Computed values

With DD-PBE0 on HSE06 geometries, we obtain for an Al_{Hf}-F_{O} pair in ferroelectric orthorhombic HfO2 (charge +1, spin 1/2, on the O site with 3 Hf at a mean 2.10 Å, about C1 symmetry, nucleus: Hf with 7 O at 2.01 to 2.30 Å, 2.3 Å from the atom with the most spin) (remark: a lower, rearranged state exists; the electron may be partly the host's own) a net spin on the atom (in its Voronoi cell) of -0.007 electrons.
With DD-PBE0 on HSE06 geometries, we obtain for the W_{Si} defect in zinc-blende SiC (3C polytype, charge +1, spin 1/2, about D2d symmetry, nucleus: Si with 4 C at 1.88 to 1.89 Å, 6.18 Å from the atom with the most spin, mean of 8 alike) a net spin on the atom (in its Voronoi cell) of 0.001 electrons.
With DD-PBE0 on HSE06 geometries, we obtain for an Al_{Zr}-W_{Hf} pair in ordered Hf0.5Zr0.5O2 [No. 7] (polar orthorhombic phase, Hf and Zr in alternate (001) planes, charge 0, spin 1/2, about C1 symmetry, nucleus: Hf with 7 O at 2.06 to 2.30 Å, 3.44 Å from the atom with the most spin) a net spin on the atom (in its Voronoi cell) of 0.004 electrons.